Calculated properties

We ran HSE on a Sn-on-Zr substitution in monoclinic ZrO₂ (space group P2₁/c) (total magnetic moment 1 μB for q = +1 and 0 μB for q = 0) (remark: such values missed their lab check) and found that its effective harmonic phonon energy of the q = +1 potential energy curve in the +1/0 configuration coordinate diagram is 31 meV, its relaxation energy in charge state 0, from the equilibrium geometry of charge state +1 is 1.23 eV, its SHR in charge state 0, from the geometry of charge state +1 is 31, its effective harmonic phonon energy of the q = 0 potential energy curve in the +1/0 configuration coordinate diagram is 35 meV and its luminescence band width at 0 K for capture of an electron by the defect with charge +1 is 0.56 eV.